Relaxed structures from a DFT study of interstitial H near the interface of GeO2 on Ge(111)

They can include metastable forms and reference structures, such as a clean host or a free molecule. Learned potentials proposed many of the starting structures, and made any amorphous part.

A periodic cell (Ge119H5O64, charge -1), relaxed in r2SCAN:
188
Lattice="12.0419 0 0 -2.007 10.4286 0 0.332 0.7601 27.855" pbc="T T T"
Ge 4.211 0.217 0.779
Ge 6.186 3.69 0.81
Ge 2.093 3.625 0.944
Ge 4.104 7.226 0.862
Ge 11.919 0.305 0.979
Ge -0.018 7.159 0.972
Ge 10.097 3.754 1.137
Ge 8.134 0.237 1.165
Ge 8.173 7.283 1.208
Ge 0.033 9.568 1.462
Ge 4.155 2.53 1.635
Ge 2.087 6.025 1.595
Ge 6.095 6.037 1.618
Ge 0.068 2.578 1.837
Ge 4.082 9.474 1.792
Ge 8.089 2.574 1.852
Ge 10.102 6.037 1.982
Ge 8.08 9.539 2.047
Ge 0.089 9.547 4.031
Ge 4.13 2.545 4.13
Ge 2.082 6.029 4.095
Ge 6.102 6.022 4.119
Ge 4.095 9.512 4.232
Ge 0.093 2.567 4.274
Ge 8.096 2.583 4.288
Ge 10.121 6.034 4.389
Ge 8.12 9.52 4.434
Ge 2.114 1.393 4.999
Ge 4.083 4.873 4.95
Ge 2.054 8.348 4.967
Ge 6.091 1.398 5.061
Ge 10.108 1.44 5.112
Ge 0.121 4.88 5.075
Ge 8.058 4.894 5.094
Ge 6.069 8.314 5.055
Ge 10.186 8.389 5.078
Ge 4.09 4.871 7.423
Ge 2.106 1.395 7.485
Ge 6.098 1.4 7.514
Ge 10.111 1.442 7.545
Ge 0.124 4.871 7.52
Ge 8.049 4.87 7.54
Ge 2.066 8.33 7.463
Ge 6.049 8.321 7.5
Ge 10.141 8.363 7.529
Ge 12.112 0.266 8.324
Ge 2.125 3.712 8.341
Ge 10.105 3.771 8.315
Ge 0.084 7.17 8.346
Ge 4.054 7.155 8.329
Ge 8.073 7.201 8.264
Ge 2.092 10.65 8.3
Ge 6.099 10.65 8.304
Ge 6.034 3.71 8.356
H 9.921 8.28 10.063
Ge 8.593 7.512 10.637
Ge 12.122 0.323 10.78
Ge 2.163 3.749 10.824
Ge 10.092 3.745 10.758
Ge 6.015 3.795 10.821
Ge 0.133 7.129 10.799
Ge 4.183 7.11 10.801
Ge 2.113 10.65 10.755
Ge 6.075 10.668 10.758
Ge 8.034 2.585 11.435
Ge 0.075 9.493 11.426
Ge 0.098 2.659 11.525
Ge 4.098 9.429 11.528
Ge 6.283 6.111 11.641
Ge 4.103 2.494 11.712
Ge 10.17 6.003 11.686
Ge 2.152 6.061 11.691
Ge 8.094 9.652 11.687
Ge 8.073 2.606 13.84
Ge 0.099 9.483 13.823
Ge 0.067 2.648 13.958
Ge 4.165 9.42 13.973
Ge 6.001 5.929 14.144
Ge 10.044 6.03 14.139
Ge 4.076 2.437 14.239
Ge 2.05 6.046 14.2
Ge 8.112 9.553 14.16
Ge 1.922 1.29 14.738
Ge 6.225 1.283 14.739
Ge 10.061 1.532 14.677
Ge 8.044 4.817 14.837
Ge 10.19 8.401 14.778
Ge 2.077 8.458 14.793
Ge 6.153 8.266 14.896
Ge -0.004 4.905 14.952
Ge 3.963 4.742 15.054
O 6.874 0.755 16.337
H 8.207 4.614 16.339
O 1.292 1.073 16.416
O 9.918 2.153 16.36
O 10.617 8.582 16.53
O 1.945 8.96 16.534
O 6.485 8.285 16.68
O 3.739 4.316 16.786
O 4.01 7.261 17.257
Ge -1.277 10.12 17.34
Ge 0.214 5.206 17.407
O 1.438 6.443 17.605
O 6.245 5.611 17.701
Ge 5.652 7.255 17.815
Ge 2.435 7.828 17.777
Ge 10.163 1.483 17.936
O 9.146 10.472 17.934
Ge 6.985 1.261 17.984
O 6.298 2.866 18.037
O 1.147 3.88 18.149
Ge 2.89 3.857 18.215
O 10.911 5.819 18.363
O 8.597 1.163 18.643
O 3.275 2.183 18.571
O -0.111 9.985 18.64
O 10.978 2.736 18.84
Ge 6.789 4.355 18.78
O 8.525 4.376 18.903
O 4.051 10.518 18.857
O 8.571 7.186 19.29
Ge 9.534 5.719 19.404
O 2.458 8.35 19.437
Ge 2.479 0.955 19.531
O 3.477 4.884 19.527
O 5.813 7.784 19.471
Ge 3.093 9.833 20.117
Ge 7.355 7.931 20.304
Ge 11.776 2.544 20.385
O 6.145 4.39 20.409
O 7.694 9.632 20.365
O 1.12 1.501 20.467
O 1.746 10.835 20.593
Ge 4.482 4.614 20.917
O 0.293 4.057 21.028
O 9.941 5.547 21.083
O 10.473 1.889 21.36
O 4.064 9.557 21.53
O 0.431 6.749 21.685
Ge 7.92 10.704 21.714
O 3.928 3.248 21.864
Ge -0.577 5.304 21.908
O 4.514 6.03 21.931
O 7.228 7.127 21.861
O 0.218 9.535 22.586
O 9.252 9.969 22.585
O 6.422 10.786 22.599
Ge 5.87 6.644 22.853
Ge 0.801 7.915 22.915
Ge 3.892 9.027 23.182
H 11.207 4.945 23.348
O 2.495 7.979 23.29
O 2.048 1.833 23.406
H 8.588 0.654 23.507
Ge 3.358 2.987 23.485
O 5.242 8.041 23.688
O 6.359 5.408 24.03
Ge 0.031 10.606 23.96
O 2.742 4.474 24.178
O -0.128 7.462 24.333
Ge 9.164 9.789 24.299
O 3.966 10.352 24.33
O 8.726 8.132 24.534
O 4.618 2.412 24.57
O 7.973 10.898 24.94
O -1.347 10.261 24.951
O 1.29 10.329 25.144
Ge 4.788 0.799 25.267
O 9.935 3.116 25.739
Ge 2.905 5.073 25.81
Ge 6.159 5.475 25.779
Ge 0.4 6.77 25.829
O -0.152 5.112 25.901
O 9.215 5.783 25.872
O 2.133 6.635 25.939
Ge 8.475 7.342 26.052
O 4.505 5.531 26.284
O 6.773 7.031 26.304
Ge 10.105 1.488 26.356
Ge 10.331 4.612 26.576
O 5.193 0.941 26.942
O 6.83 4.267 26.872
O 2.342 3.967 27.035
O -0.178 7.791 27.099
O 8.69 0.991 27.244
O 11.653 1.353 27.16
H 4.419 8.143 27.201
O 8.92 8.415 27.338

A periodic cell (Ge119H5O64, charge -1), relaxed in r2SCAN:
188
Lattice="12.0419 0 0 -2.007 10.4286 0 0.332 0.7601 27.855" pbc="T T T"
Ge 4.212 0.216 0.783
Ge 6.192 3.686 0.81
Ge 2.096 3.623 0.944
Ge 4.108 7.223 0.869
Ge 11.92 0.3 0.989
Ge -0.019 7.154 0.978
Ge 10.1 3.749 1.139
Ge 8.139 0.238 1.177
Ge 8.174 7.278 1.212
Ge 0.034 9.563 1.47
Ge 4.159 2.53 1.633
Ge 2.088 6.023 1.598
Ge 6.097 6.03 1.622
Ge 0.072 2.575 1.839
Ge 4.084 9.474 1.793
Ge 8.093 2.575 1.865
Ge 10.101 6.029 1.987
Ge 8.083 9.532 2.058
Ge 0.087 9.543 4.04
Ge 4.134 2.542 4.126
Ge 2.082 6.021 4.099
Ge 6.124 5.999 4.122
Ge 4.099 9.513 4.233
Ge 0.096 2.564 4.276
Ge 8.098 2.603 4.305
Ge 10.103 6.003 4.393
Ge 8.117 9.517 4.449
Ge 4.089 4.871 4.945
Ge 2.119 1.394 5
Ge 2.058 8.344 4.962
Ge 6.064 8.293 5.042
Ge 6.096 1.401 5.058
Ge 10.108 1.443 5.114
Ge 0.12 4.877 5.079
Ge 10.18 8.359 5.064
Ge 8.052 4.893 5.181
Ge 4.092 4.861 7.419
Ge 2.111 1.401 7.485
Ge 6.096 1.434 7.508
Ge 10.114 1.446 7.545
Ge 0.106 4.833 7.526
Ge 2.073 8.344 7.456
Ge 6.012 8.344 7.478
Ge 10.223 8.369 7.505
Ge 8.057 5.122 7.642
Ge 4.11 0.234 8.279
Ge 8.088 0.241 8.277
Ge 12.124 0.261 8.304
Ge 2.131 3.709 8.322
Ge 6.09 3.759 8.291
Ge 10.04 3.786 8.267
Ge 0.113 7.146 8.313
Ge 4.048 7.146 8.285
Ge 8.097 7.711 8.543
H 8.128 9.282 9.053
Ge 10.101 3.756 10.71
Ge 2.122 10.653 10.732
Ge 6.117 10.651 10.732
Ge 2.132 3.717 10.801
Ge 6.024 3.709 10.756
Ge 4.08 7.139 10.764
Ge 0.081 7.154 10.766
Ge 10.102 10.696 10.76
Ge 8.063 7.183 10.944
Ge 8.067 2.569 11.437
Ge 0.087 9.505 11.434
Ge 0.066 2.615 11.518
Ge 4.117 9.459 11.53
Ge 10.101 6.035 11.645
Ge 4.083 2.492 11.704
Ge 2.076 6.029 11.687
Ge 6.032 5.977 11.718
Ge 8.107 9.539 11.68
Ge 8.081 2.601 13.839
Ge 0.092 9.479 13.829
Ge 0.064 2.645 13.954
Ge 4.163 9.423 13.974
Ge 10.066 6.044 14.109
Ge 4.076 2.423 14.233
Ge 6.014 5.939 14.225
Ge 2.034 6.053 14.198
Ge 8.127 9.566 14.158
Ge 1.916 1.289 14.738
Ge 6.232 1.285 14.743
Ge 10.066 1.535 14.694
Ge 8.08 4.814 14.824
Ge 10.186 8.403 14.796
Ge 2.076 8.465 14.795
Ge 6.163 8.301 14.908
Ge 3.944 4.73 15.042
Ge -0.007 4.902 14.954
O 6.88 0.753 16.34
H 8.238 4.634 16.329
O 1.293 1.076 16.418
O 9.919 2.166 16.372
O 10.631 8.583 16.544
O 1.957 8.973 16.534
O 6.488 8.299 16.69
O 3.748 4.333 16.779
O 4.014 7.267 17.26
Ge -1.273 10.126 17.348
Ge 0.213 5.215 17.407
O 1.437 6.458 17.576
O 6.253 5.62 17.691
Ge 5.655 7.263 17.822
Ge 2.438 7.837 17.777
Ge 10.169 1.491 17.946
O 9.15 10.478 17.938
Ge 6.992 1.266 17.986
O 6.31 2.875 18.019
O 1.156 3.893 18.144
Ge 2.898 3.866 18.209
O 10.92 5.832 18.374
O 3.281 2.192 18.563
O -0.102 9.996 18.643
O 8.601 1.17 18.65
O 10.988 2.743 18.847
Ge 6.795 4.362 18.77
O 8.531 4.387 18.894
O 4.053 10.526 18.858
O 8.577 7.194 19.296
Ge 9.538 5.726 19.409
O 2.46 8.357 19.437
Ge 2.488 0.967 19.532
O 3.488 4.894 19.518
O 5.817 7.785 19.478
Ge 3.099 9.839 20.121
Ge 7.36 7.936 20.312
Ge 11.782 2.55 20.395
O 6.149 4.391 20.398
O 7.693 9.639 20.371
O 1.131 1.513 20.468
O 1.756 10.848 20.592
Ge 4.488 4.62 20.913
O 0.298 4.064 21.034
O 9.941 5.544 21.087
O 10.48 1.891 21.365
O 4.07 9.561 21.531
O 0.429 6.755 21.687
Ge 7.923 10.707 21.724
O 3.929 3.255 21.857
Ge -0.575 5.31 21.915
O 4.522 6.038 21.922
O 7.234 7.127 21.865
O 0.222 9.539 22.583
O 9.253 9.967 22.591
O 6.426 10.796 22.606
Ge 5.874 6.645 22.856
Ge 0.803 7.92 22.918
Ge 3.895 9.03 23.185
O 2.5 7.98 23.282
O 2.053 1.838 23.399
H 11.208 4.95 23.354
H 8.592 0.651 23.518
Ge 3.364 2.992 23.482
O 5.247 8.044 23.686
O 6.356 5.403 24.027
Ge 0.035 10.612 23.956
O 2.749 4.478 24.175
O -0.125 7.468 24.336
Ge 9.17 9.786 24.306
O 3.972 10.353 24.333
O 8.745 8.125 24.538
O 4.626 2.413 24.561
O -1.341 10.271 24.95
O 7.975 10.887 24.95
O 1.296 10.331 25.137
Ge 4.792 0.803 25.267
O 9.948 3.108 25.74
Ge 2.908 5.076 25.809
Ge 6.162 5.473 25.779
Ge 0.401 6.771 25.831
O -0.151 5.113 25.894
O 9.215 5.773 25.874
O 2.135 6.638 25.932
Ge 8.482 7.336 26.055
O 4.508 5.535 26.281
O 6.777 7.031 26.293
Ge 10.11 1.481 26.365
Ge 10.336 4.606 26.578
O 5.191 0.947 26.942
O 6.832 4.263 26.869
O 2.343 3.97 27.032
O -0.177 7.789 27.102
O 11.659 1.34 27.165
H 4.421 8.141 27.207
O 8.695 0.991 27.255
O 8.922 8.41 27.341

A periodic cell (Ge119H5O64, net moment 1 μB), relaxed in r2SCAN:
188
Lattice="12.0419 0 0 -2.007 10.4286 0 0.332 0.7601 27.855" pbc="T T T"
Ge 4.211 0.216 0.775
Ge 6.188 3.689 0.81
Ge 2.094 3.625 0.936
Ge 4.106 7.227 0.854
Ge 11.918 0.307 0.974
Ge -0.016 7.159 0.967
Ge 10.099 3.756 1.129
Ge 8.136 0.238 1.162
Ge 8.176 7.283 1.201
Ge 0.03 9.567 1.458
Ge 4.155 2.529 1.627
Ge 2.089 6.026 1.583
Ge 6.097 6.038 1.605
Ge 0.069 2.58 1.828
Ge 8.094 2.575 1.847
Ge 4.083 9.473 1.785
Ge 10.104 6.036 1.974
Ge 8.082 9.538 2.04
Ge 0.082 9.544 4.029
Ge 4.126 2.54 4.12
Ge 2.081 6.027 4.083
Ge 6.1 6.02 4.106
Ge 4.092 9.509 4.226
Ge 0.093 2.567 4.264
Ge 8.096 2.581 4.282
Ge 10.121 6.03 4.38
Ge 8.116 9.519 4.426
Ge 4.081 4.869 4.934
Ge 2.109 1.391 4.992
Ge 6.089 1.396 5.046
Ge 2.049 8.344 4.956
Ge 6.067 8.31 5.043
Ge 10.109 1.439 5.101
Ge 0.122 4.88 5.065
Ge 8.057 4.894 5.082
Ge 10.175 8.382 5.074
Ge 4.079 4.862 7.405
Ge 2.097 1.386 7.477
Ge 6.096 1.399 7.497
Ge 10.111 1.433 7.532
Ge 0.119 4.869 7.509
Ge 8.056 4.867 7.527
Ge 2.051 8.336 7.452
Ge 6.046 8.325 7.488
Ge 10.126 8.354 7.527
Ge 4.096 0.226 8.288
Ge 12.105 0.254 8.325
Ge 2.117 3.705 8.33
Ge 6.034 3.713 8.323
Ge 10.107 3.764 8.301
Ge 0.073 7.167 8.344
Ge 4.044 7.152 8.293
Ge 8.059 7.195 8.278
Ge 6.096 10.652 8.29
H 9.705 8.101 10.167
Ge 10.108 3.747 10.74
Ge 8.337 7.363 10.744
Ge 2.117 10.655 10.741
Ge 6.092 10.672 10.74
Ge 12.115 0.299 10.78
Ge 2.158 3.738 10.81
Ge 6.029 3.741 10.785
Ge 0.126 7.139 10.799
Ge 4.125 7.156 10.761
Ge 8.064 2.583 11.444
Ge 0.086 9.5 11.446
Ge 0.098 2.642 11.531
Ge 4.111 9.461 11.534
Ge 4.093 2.494 11.718
Ge 2.139 6.039 11.713
Ge 6.1 6.026 11.696
Ge 10.17 6.004 11.696
Ge 8.089 9.626 11.697
Ge 8.079 2.603 13.846
Ge 0.103 9.486 13.839
Ge 0.069 2.648 13.964
Ge 4.171 9.429 13.974
Ge 4.08 2.428 14.244
Ge 6.027 5.941 14.205
Ge 10.07 6.036 14.152
Ge 2.042 6.062 14.222
Ge 8.124 9.557 14.176
Ge 10.067 1.537 14.693
Ge 1.919 1.292 14.751
Ge 6.235 1.286 14.756
Ge 8.077 4.812 14.839
Ge 10.199 8.405 14.797
Ge 2.089 8.477 14.804
Ge 6.156 8.291 14.914
Ge 3.948 4.733 15.05
Ge 0.004 4.891 14.977
O 6.904 0.771 16.342
H 8.224 4.623 16.343
O 1.287 1.083 16.423
O 9.923 2.163 16.367
O 10.634 8.591 16.539
O 2.023 9.019 16.53
O 6.471 8.285 16.692
O 3.745 4.305 16.772
O 4.006 7.223 17.267
Ge 0.22 5.226 17.427
Ge -1.277 10.129 17.356
O 1.376 6.539 17.463
O 6.256 5.601 17.689
Ge 5.648 7.239 17.828
Ge 2.445 7.849 17.769
Ge 10.172 1.496 17.948
O 9.138 10.472 17.922
Ge 6.993 1.261 18
O 6.295 2.861 18.055
Ge 2.926 3.858 18.227
O 1.187 3.951 18.196
O 10.924 5.839 18.381
O 3.275 2.178 18.559
O -0.104 9.991 18.645
O 8.607 1.185 18.657
O 11.025 2.741 18.827
Ge 6.805 4.354 18.783
O 4.066 10.494 18.848
O 8.543 4.377 18.874
O 8.567 7.179 19.294
Ge 9.537 5.719 19.412
O 2.455 8.347 19.434
Ge 2.49 0.958 19.542
O 3.542 4.891 19.515
O 5.812 7.767 19.48
Ge 3.106 9.825 20.12
Ge 7.356 7.929 20.313
Ge 11.788 2.549 20.394
O 6.183 4.405 20.419
O 7.687 9.632 20.356
O 1.135 1.509 20.475
O 1.767 10.84 20.591
Ge 4.517 4.619 20.929
O 0.297 4.06 21.044
O 9.936 5.53 21.089
O 10.467 1.888 21.335
O 4.076 9.54 21.528
O 0.419 6.755 21.685
Ge 7.913 10.706 21.705
O 3.946 3.253 21.862
Ge -0.58 5.307 21.919
O 4.531 6.037 21.937
O 7.237 7.139 21.875
O 0.222 9.542 22.582
O 9.247 9.974 22.575
O 6.416 10.795 22.586
Ge 5.881 6.653 22.867
Ge 0.799 7.92 22.913
Ge 3.892 9.025 23.186
O 2.494 7.978 23.285
O 2.058 1.84 23.397
H 11.204 4.951 23.36
H 8.577 0.673 23.492
Ge 3.368 2.993 23.484
O 5.242 8.044 23.703
O 6.369 5.413 24.039
Ge 0.033 10.615 23.955
O 2.755 4.482 24.174
O -0.126 7.467 24.333
Ge 9.162 9.795 24.29
O 3.963 10.357 24.324
O 8.723 8.138 24.531
O 4.622 2.419 24.576
O -1.349 10.271 24.941
O 7.972 10.902 24.934
O 1.287 10.336 25.145
Ge 4.786 0.802 25.264
O 9.938 3.119 25.738
Ge 2.913 5.077 25.807
Ge 6.165 5.478 25.786
Ge 0.407 6.774 25.826
O -0.144 5.117 25.904
O 9.219 5.788 25.869
O 2.141 6.638 25.943
Ge 8.479 7.347 26.047
Ge 10.107 1.489 26.35
O 4.512 5.527 26.297
O 6.779 7.032 26.317
Ge 10.335 4.616 26.568
O 5.192 0.936 26.943
O 6.838 4.266 26.877
O 2.345 3.969 27.031
O -0.172 7.796 27.097
O 8.695 0.992 27.245
O 11.654 1.355 27.159
H 4.42 8.147 27.193
O 8.928 8.416 27.337

A periodic cell (Ge119H5O64, charge +1), relaxed in r2SCAN:
188
Lattice="12.0419 0 0 -2.007 10.4286 0 0.332 0.7601 27.855" pbc="T T T"
Ge 4.216 0.223 0.757
Ge 6.195 3.687 0.798
Ge 4.112 7.229 0.835
Ge 2.101 3.628 0.925
Ge 11.924 0.31 0.958
Ge -0.008 7.161 0.953
Ge 8.143 0.237 1.144
Ge 10.108 3.756 1.112
Ge 8.184 7.284 1.189
Ge 0.036 9.569 1.436
Ge 4.161 2.532 1.615
Ge 2.097 6.029 1.565
Ge 6.103 6.039 1.579
Ge 0.075 2.582 1.813
Ge 8.104 2.573 1.823
Ge 4.087 9.477 1.76
Ge 10.113 6.036 1.955
Ge 8.09 9.54 2.023
Ge 0.1 9.55 4.007
Ge 4.133 2.54 4.107
Ge 2.091 6.028 4.064
Ge 6.101 6.017 4.08
Ge 0.103 2.566 4.248
Ge 4.086 9.518 4.198
Ge 8.103 2.567 4.254
Ge 10.133 6.023 4.36
Ge 8.119 9.526 4.41
Ge 4.087 4.868 4.92
Ge 2.058 8.341 4.944
Ge 2.117 1.392 4.981
Ge 6.096 1.399 5.038
Ge 0.134 4.878 5.047
Ge 8.065 4.883 5.034
Ge 6.062 8.315 4.996
Ge 10.183 8.382 5.033
Ge 10.119 1.444 5.088
Ge 4.08 4.861 7.391
Ge 2.082 8.343 7.443
Ge 6.018 8.356 7.441
Ge 2.117 1.391 7.465
Ge 6.107 1.406 7.493
Ge 10.118 1.438 7.519
Ge 8.072 4.819 7.481
Ge 0.134 4.865 7.489
Ge 10.217 8.399 7.488
Ge 8.103 7.21 7.947
Ge 4.11 0.23 8.289
Ge 8.118 0.235 8.293
Ge 12.118 0.278 8.319
Ge 2.124 3.704 8.329
Ge 6.032 3.724 8.326
Ge 10.129 3.766 8.301
Ge 4.059 7.137 8.302
Ge 0.11 7.158 8.335
H 8.015 7.228 9.62
Ge 10.099 3.76 10.741
Ge 6.106 10.645 10.745
Ge 2.132 10.665 10.739
Ge 2.138 3.719 10.808
Ge 6.039 3.71 10.792
Ge 4.069 7.146 10.78
Ge 0.103 7.17 10.785
Ge 10.124 10.702 10.772
Ge 8.068 7.202 11.29
Ge 0.072 2.622 11.538
Ge 8.077 2.565 11.458
Ge 0.103 9.514 11.46
Ge 4.112 9.458 11.553
Ge 4.084 2.495 11.728
Ge 2.077 6.02 11.722
Ge 10.163 6.027 11.713
Ge 8.111 9.616 11.737
Ge 5.974 5.965 11.793
Ge 8.077 2.594 13.858
Ge 0.098 9.483 13.852
Ge 0.069 2.639 13.974
Ge 4.164 9.428 13.99
Ge 10.081 6.03 14.178
Ge 2.021 6.06 14.236
Ge 8.125 9.566 14.222
Ge 4.078 2.425 14.258
Ge 6.005 5.928 14.296
Ge 10.067 1.546 14.721
Ge 1.92 1.288 14.762
Ge 6.231 1.285 14.772
Ge 10.2 8.402 14.824
Ge 2.083 8.476 14.815
Ge 8.081 4.802 14.853
Ge 6.144 8.298 14.946
Ge 0.004 4.875 15.006
Ge 3.924 4.727 15.069
O 6.912 0.776 16.349
O 1.285 1.086 16.429
O 9.913 2.18 16.384
H 8.244 4.603 16.353
O 2.037 9.032 16.531
O 10.65 8.595 16.554
O 6.45 8.292 16.718
O 3.714 4.291 16.778
O 3.991 7.207 17.275
Ge 0.215 5.234 17.449
O 1.343 6.571 17.413
Ge -1.282 10.137 17.373
O 6.244 5.596 17.686
Ge 5.63 7.23 17.849
Ge 2.435 7.852 17.773
O 9.119 10.47 17.898
Ge 6.984 1.26 18.014
Ge 10.164 1.502 17.965
O 6.282 2.859 18.059
O 1.185 3.983 18.239
Ge 2.921 3.859 18.255
O 10.906 5.851 18.373
O 3.259 2.178 18.576
O 8.598 1.191 18.669
O -0.115 9.999 18.662
O 11.037 2.734 18.835
Ge 6.8 4.352 18.786
O 4.053 10.483 18.84
O 8.54 4.376 18.859
O 8.546 7.173 19.287
Ge 9.524 5.72 19.413
O 2.438 8.345 19.436
O 3.563 4.903 19.514
O 5.796 7.756 19.497
Ge 2.483 0.959 19.569
Ge 3.102 9.819 20.125
Ge 7.348 7.93 20.317
O 7.679 9.633 20.346
Ge 11.779 2.549 20.416
O 6.19 4.409 20.424
O 1.128 1.508 20.5
O 1.77 10.84 20.602
Ge 4.526 4.624 20.939
O 0.286 4.061 21.063
O 9.925 5.529 21.086
O 10.447 1.887 21.336
O 4.08 9.527 21.523
O 0.407 6.76 21.679
Ge 7.902 10.701 21.702
O 3.936 3.255 21.855
Ge -0.594 5.315 21.926
O 4.536 6.038 21.946
O 7.24 7.149 21.882
O 0.221 9.548 22.58
O 9.244 9.97 22.562
O 6.405 10.776 22.584
Ge 5.885 6.66 22.874
Ge 0.796 7.925 22.905
Ge 3.891 9.022 23.185
O 2.491 7.978 23.282
O 2.053 1.845 23.401
H 11.18 4.97 23.366
H 8.561 0.666 23.486
Ge 3.364 2.996 23.48
O 5.238 8.043 23.714
O 6.379 5.418 24.041
Ge 0.031 10.618 23.956
O 2.758 4.489 24.17
O -0.125 7.47 24.329
Ge 9.162 9.792 24.275
O 3.96 10.36 24.316
O 8.713 8.137 24.522
O 4.622 2.426 24.57
O -1.353 10.265 24.936
O 7.974 10.903 24.92
O 1.283 10.344 25.15
Ge 4.785 0.808 25.253
O 9.938 3.12 25.73
Ge 2.92 5.08 25.802
Ge 6.169 5.476 25.785
Ge 0.415 6.776 25.816
O -0.134 5.117 25.898
O 9.225 5.791 25.864
O 2.148 6.641 25.95
Ge 8.482 7.349 26.039
Ge 10.113 1.489 26.332
O 4.518 5.522 26.304
O 6.786 7.025 26.331
Ge 10.342 4.618 26.551
O 5.197 0.945 26.932
O 6.844 4.261 26.872
O 2.349 3.97 27.026
O 11.658 1.363 27.149
O -0.169 7.794 27.09
O 8.705 0.984 27.233
H 4.424 8.152 27.175
O 8.936 8.418 27.329

A periodic cell (Ge119H5O64, net moment 1 μB), relaxed in r2SCAN:
188
Lattice="12.0419 0 0 -2.007 10.4286 0 0.332 0.7601 27.855" pbc="T T T"
Ge 4.213 0.228 0.772
Ge 6.192 3.699 0.808
Ge 2.096 3.638 0.935
Ge 4.108 7.241 0.855
Ge 11.921 0.319 0.98
Ge -0.014 7.171 0.968
Ge 10.1 3.766 1.131
Ge 8.141 0.257 1.178
Ge 8.177 7.295 1.203
Ge 0.033 9.578 1.459
Ge 4.158 2.542 1.622
Ge 2.091 6.038 1.583
Ge 6.098 6.047 1.6
Ge 0.072 2.593 1.83
Ge 4.086 9.489 1.785
Ge 8.095 2.597 1.866
Ge 10.105 6.047 1.972
Ge 8.087 9.549 2.05
Ge 0.088 9.558 4.03
Ge 4.131 2.553 4.114
Ge 2.085 6.037 4.083
Ge 6.103 6.025 4.099
Ge 4.093 9.526 4.224
Ge 0.098 2.578 4.265
Ge 8.098 2.607 4.306
Ge 10.122 6.034 4.378
Ge 8.115 9.534 4.439
Ge 4.084 4.88 4.936
Ge 2.117 1.405 4.993
Ge 6.063 8.31 5.03
Ge 2.055 8.355 4.955
Ge 6.09 1.415 5.052
Ge 10.113 1.458 5.11
Ge 0.126 4.89 5.067
Ge 8.056 4.931 5.117
Ge 10.179 8.384 5.064
Ge 4.073 4.873 7.409
Ge 2.078 8.359 7.447
Ge 2.113 1.41 7.476
Ge 6.1 1.435 7.5
Ge 10.106 1.441 7.538
Ge 0.123 4.865 7.51
Ge 6.01 8.331 7.467
Ge 10.219 8.379 7.507
Ge 8.059 4.96 7.574
Ge 4.106 0.246 8.289
Ge 8.086 0.229 8.277
Ge 0.09 0.271 8.308
Ge 2.122 3.712 8.333
Ge 6.041 3.754 8.328
Ge 10.098 3.784 8.307
Ge 4.041 7.147 8.303
Ge 0.123 7.163 8.335
Ge 8.102 7.498 8.478
H 8.072 9.055 9.022
Ge 10.107 3.751 10.743
Ge 2.126 10.649 10.74
Ge 6.122 10.627 10.733
Ge 2.132 3.708 10.812
Ge 6.028 3.7 10.789
Ge 0.092 7.149 10.785
Ge 4.075 7.129 10.778
Ge 10.103 10.677 10.764
Ge 8.072 7.155 10.95
Ge 8.074 2.55 11.44
Ge 0.093 9.499 11.445
Ge 0.069 2.597 11.531
Ge 4.117 9.448 11.538
Ge 4.08 2.481 11.721
Ge 2.078 6.014 11.713
Ge 6.026 5.972 11.734
Ge 10.117 6.03 11.668
Ge 8.11 9.514 11.688
Ge 8.08 2.586 13.842
Ge 0.094 9.474 13.839
Ge 0.064 2.633 13.966
Ge 4.166 9.417 13.979
Ge 10.07 6.033 14.131
Ge 4.075 2.417 14.248
Ge 6.017 5.929 14.241
Ge 2.028 6.049 14.223
Ge 8.127 9.55 14.169
Ge 10.065 1.522 14.696
Ge 1.916 1.281 14.75
Ge 6.232 1.276 14.755
Ge 8.081 4.8 14.827
Ge 10.191 8.395 14.805
Ge 2.08 8.465 14.802
Ge 6.159 8.291 14.919
Ge -0.008 4.883 14.975
Ge 3.94 4.724 15.052
O 6.897 0.761 16.343
H 8.24 4.608 16.331
O 1.287 1.072 16.423
O 9.909 2.15 16.369
O 10.639 8.579 16.545
O 2.001 9.001 16.529
O 6.475 8.289 16.697
O 3.747 4.31 16.778
O 4.009 7.235 17.266
Ge 0.214 5.217 17.425
Ge -1.278 10.12 17.358
O 1.396 6.507 17.477
O 6.256 5.607 17.687
Ge 5.649 7.245 17.831
Ge 2.441 7.84 17.771
Ge 10.166 1.484 17.948
O 9.135 10.462 17.921
Ge 6.989 1.259 17.998
O 6.3 2.864 18.042
O 1.177 3.93 18.182
Ge 2.917 3.856 18.226
O 10.927 5.839 18.387
O 3.275 2.177 18.562
O 8.601 1.174 18.659
O -0.109 9.989 18.651
O 11.015 2.733 18.825
Ge 6.803 4.356 18.777
O 4.052 10.502 18.847
O 8.541 4.381 18.875
O 8.568 7.185 19.294
Ge 9.536 5.722 19.413
O 2.451 8.345 19.433
Ge 2.485 0.958 19.544
O 3.526 4.891 19.515
O 5.813 7.772 19.483
Ge 3.099 9.825 20.119
Ge 7.358 7.934 20.315
Ge 11.782 2.551 20.391
O 6.173 4.402 20.411
O 7.692 9.636 20.363
O 1.13 1.512 20.476
O 1.76 10.837 20.594
Ge 4.51 4.62 20.924
O 0.292 4.066 21.032
O 9.931 5.535 21.091
O 10.463 1.895 21.338
O 4.073 9.543 21.525
O 0.414 6.76 21.684
Ge 7.912 10.713 21.711
O 3.94 3.255 21.86
Ge -0.582 5.31 21.916
O 4.529 6.038 21.932
O 7.236 7.141 21.875
O 0.213 9.547 22.585
O 9.247 9.989 22.585
O 6.414 10.797 22.592
Ge 5.878 6.655 22.864
Ge 0.793 7.926 22.913
Ge 3.889 9.028 23.183
O 2.49 7.983 23.282
O 2.054 1.847 23.401
H 11.207 4.949 23.356
H 8.572 0.676 23.498
Ge 3.366 2.998 23.483
O 5.238 8.045 23.7
O 6.367 5.417 24.038
Ge 0.029 10.621 23.958
O 2.756 4.489 24.174
O -0.129 7.471 24.335
Ge 9.159 9.806 24.299
O 3.962 10.36 24.322
O 8.724 8.147 24.532
O 4.622 2.423 24.573
O -1.351 10.281 24.948
O 7.965 10.905 24.949
O 1.286 10.341 25.144
Ge 4.786 0.806 25.261
O 9.945 3.128 25.736
Ge 2.914 5.085 25.806
Ge 6.166 5.484 25.785
Ge 0.409 6.784 25.828
O -0.142 5.126 25.912
O 9.222 5.798 25.871
O 2.143 6.647 25.941
Ge 8.479 7.356 26.049
O 4.513 5.531 26.298
O 6.779 7.038 26.316
Ge 10.108 1.502 26.357
Ge 10.336 4.626 26.57
O 5.193 0.942 26.94
O 6.843 4.274 26.876
O 2.344 3.979 27.031
O -0.168 7.808 27.098
O 11.655 1.363 27.164
H 4.421 8.162 27.195
O 8.695 1.023 27.261
O 8.925 8.428 27.338
